- Pd5Ge2(3 1 0) in C2/c: RPBE γ_surf 0.92 J m-2
- Co13Fe2(3 1 -1) in C2/m: r2SCAN meta-GGA γ_surf 2.78 J m-2
- Co15Ti2Y2(0001) in R-3m: r2SCAN meta-GGA γ_surf 2.17 J m-2
- SrLaO4(1 1 -2) in Cm: r2SCAN+rVV10 (remark: may be polar) γ_surf 0.78 J m-2
- W3V8Ti(10-12) in P3m1: r2SCAN meta-GGA γ_surf 3.13 J m-2
- Al5C3N(10-10) in P63/mmc: r2SCAN meta-GGA γ_surf 1.76 J m-2
- W2Ta3(1 0 7) in I4/mmm: r2SCAN meta-GGA γ_surf 3.03 J m-2
- Fe2Ni in Cmcm, (021) surface: r2SCAN meta-GGA γ_surf 2.60 J m-2
- Cu32SrBa15O32(1 0 1) in I-4m2: r2SCAN meta-GGA γ_surf 0.85 J m-2
- tetragonal MoNiSr2O6(1 0 0): r2SCAN+U γ_surf 1.10 J m-2
- InPrSrO4(0 1 2) in P212121: r2SCAN meta-GGA γ_surf 1.18 J m-2
- Cs2SeS in P31m, (2-1-11) surface: r2SCAN meta-GGA γ_surf 0.21 J m-2